First-principles data

- trigonal BaCuIO$_{6}$ in P312, #149: DD-r2SCANH calculated gap between filled and empty levels 3.080 eV, largest spin moment on one atom 1.113 μB
- monoclinic ordered HfTe$_{0.5}$Se$_{0.5}$ in Pc, #7: N12-SX calculated band gap 0.00 eV
- GaOSc$_{3}$, (110)-oriented slab, ~13 Å thick, indexed on the ordered crystal's axes, outermost Sc replaced by Bi: GGA-PBEsol work function 4.11 eV
- (010)-oriented monoclinic As$_{2}$In$_{2}$ORb$_{2}$ surface in C2/m, #12, t$_{film}$ = 6.4 Å: HSE calculated smallest direct gap 1.456 eV
- hexagonal Ga$_{3}$PtZr$_{2}$ in P6$_{3}$/mmc, #194: LDA density of states within about 0.4 eV of the Fermi level 0.771 states/eV per atom
- (100)-oriented tetragonal CuPSiZr surface in P4/nmm, #129, t$_{film}$ = 7.1 Å: r²SCAN surface energy 1.90 J/m2
- (11-20)-oriented rhombohedral ordered In$_{0.75}$Ga$_{0.25}$Te surface in R-3m, #166, t$_{film}$ = 8.6 Å: r²SCAN work function 4.63 eV
- kotulskite (PdTe) in P63/mmc: optPBE-vdW density of states within about 0.4 eV of the Fermi level 0.513 states/eV per atom
- monoclinic In$_{2}$MnS$_{6}$Ti$_{2}$ in C2/m, #12: r²SCAN calculated band gap 0.00 eV
- perovskite LaNO$_{2}$Zr: HSE lattice constant a 5.762 Å, lattice constant b 8.470 Å, lattice constant c 5.726 Å
- orthorhombic Cl$_{8}$FH$_{3}$La$_{4}$ in Imm2, #44: r²SCAN (remark: doubtful) hole mass (harmonic mean over directions) 4.494 m_e
- orthorhombic K$_{2}$LiSb in Cmcm, #63, neutral lithium self-interstitial, periodic cell with 32 atoms: r2SCAN+rVV10 (remark: doubtful: the moment doesn't fit the electron count, so bands are partly filled on this k-mesh) calculated widest gap near the Fermi level 1.134 eV, calculated gap between filled and empty levels 0.000 eV
- (100)-oriented tetragonal BaCuMg surface in P4/nmm, #129, t$_{film}$ = 10.8 Å: vdW-DF-C09 density of states within about 0.2 eV of the Fermi level 0.753 states/eV per atom
- (100)-oriented tetragonal Ce$_{2}$MgNi$_{2}$ surface in P4/mbm, #127, t$_{film}$ = 3.7 Å: GGA-PBEsol density of states within about 0.2 eV of the Fermi level 3.452 states/eV per atom, spin polarisation near the Fermi level 76.52 %, largest spin moment on one atom 0.826 μB
- rhombohedral Au$_{2}$CuSr in R-3m, #166: r2SCAN+rVV10 density of states within about 0.4 eV of the Fermi level 0.269 states/eV per atom
- (100)-oriented monoclinic CsInP$_{2}$Zn surface in C2/m, #12, t$_{film}$ = 13.3 Å: HISS+SOC calculated band gap 1.57 eV